First-principles data

formula & functional & remark & nearest Ti neighbor distance in the transition-state geometry of the most favorable hop [Å] & z$_{TS}$ − z$_{top}$(clean) for the lowest-barrier hop [Å] & net Bader charge at the saddle point of the lowest-energy hopping path [e] & magnitude of the Hirshfeld atomic spin population N↑ − N↓ of the adatom at the easiest hop's saddle point [Bohr magnetons] \\
\hline
isolated Sn adatom on the clean, Ti-terminated TiN(111) surface & rev-vdW-DF2 & the program warned about an electronic state & 2.78 & 2.29 & -0.59 & 0.07 \\